DFT results

- Ca6SO2F6 (P-31m): r2SCAN+D3(BJ)-ATM computed band gap E_g 5.02 eV
- C8H10N2O6 (P1), at 1.5 GPa: DD-RSH-CAM computed band gap E_g 6.68 eV